DFT results

r2SCAN meta-GGA run on P42/mnm phase of SnO₂ containing 1.1×10²¹ iodine atoms per cm³ in place of 2.08% of its oxygen atoms, neutral dopant array, unrelaxed cell (undoped r2SCAN lattice), site symmetry m, SOC off (remark: not checked against measurements; another form is close in energy, and other methods may prefer it) finished: calculated I p gap-level centroid, E − E_VBM = 0.33 eV, calculated I p gap-state band bottom, measured from the valence-band maximum = 0.09 eV, calculated top of the I p level in the gap, above the valence band edge = 0.37 eV, occupancy of the I p level in the band gap = 100 %, I share of the in-gap I p level = 29 %